1. YMg2SbO6 [R3]: r2SCAN meta-GGA ΔH_f -2.8 eV per atom
2. MgAlInSnO6 [R3]: r2SCAN+rVV10 ΔH_f -2.5 eV per atom